First-principles data

With detailed balance with unit sticking on rev-vdW-DF2, we obtain for SiI3CH2CHCH2 adsorbed on Si-terminated NiSi2(111) (remark: this method missed its lab check on binding energies) a desorption rate constant at 200 °C, log10(k/s⁻¹) of 6.6, a desorption rate constant at 300 °C, log10(k/s⁻¹) of 8.9 and a desorption rate constant at 400 °C, log10(k/s⁻¹) of 10.5.